Computed values

Within r²SCAN on HSE06 geometries, a calcium atom occupying a zirconium lattice site paired with a titanium atom occupying a zirconium lattice site in monoclinic ZrO₂ (charge -1, spin 1/2, about C1 symmetry, nucleus: Zr with 7 O at 2.05 to 2.22 Å, 2.2 Å from the atom with the most spin) (remark: this charge is never the stable one; the isotropic part is numerically unsure by about 3 MHz; the isotropic part lacks core polarization; in a test radical the isotropic part was over 25% off the all-electron value) is found to have an isotropic ⁹¹Zr hyperfine coupling a of 6.37 MHz.